Computed values

| crystal | symmetry | case | theory | remark | result |
|---|---|---|---|---|---|
| gaseous GaHMe2⁻ | - | doublet, anion of: hydridodimethylgallium | ωB97X-D3(BJ) | the ion is at best metastable | net Hirshfeld charge on the Ga atom -0.07 e; partial charge (Hirshfeld) of the lone H on central Ga -0.22 e; stockholder (Hirshfeld) charge on each methyl ligand -0.35 e; Hirshfeld spin population ρ$_{spin}$(Ga) 0.76; net Hirshfeld spin population at the lone H ligand of the central Ga 0.05; spin population (Hirshfeld) of each Me ligand 0.09 |
| CuAl$_{2}$ (copper dialuminide) | I4/mcm | tin diffusion by exchange with a vacancy, occupying the Al lattice site, associated with a missing Al atom | r²SCAN | not checked against measurements; an upper bound; activation energies built on it missed their lab check | barrier to migration parallel to the (110) plane 0.78 eV; upper bound on the 3D migration barrier 1.05 eV; maximum saddle-point energy of the dopant-moving jumps, with the lowest dopant–vacancy pair as zero 0.61 eV |